First-principles data

PET-OMAD-S (machine-learned potential) predicts that Mg4ZnCd3In4 (No. 215) has a lowest optical phonon at the zone centre (negative if imaginary) of 53.25 cm⁻¹.